{"formula": "hafnium tantalum silicide (HfTaSi)", "sg": "#69", "case": "(111) slab", "xc": "r²SCAN", "surface energy σ [J m⁻²]": 2.38}